With GW (G0W0@HSE06), we obtain for AgGeSiP3 (space group Cm) a theoretical smallest direct band-gap energy E$_g$,dir of 0.64 eV, a QP weight at the VBM of 0.77 and a QP renormalization factor Z$_{CBM}$ of 0.79. Calculations on 197Au Mössbauer spectroscopy of AuSc$_3$Si$_3$ (space group Pnma) with r2SCAN yield a ΔE$_Q$(Au) of 0.65 mm/s, a V$_{zz}$ at the Au nucleus of 6.00 ×10²¹ V/m² and an asymmetry parameter of the electric field gradient at Au of 0.37.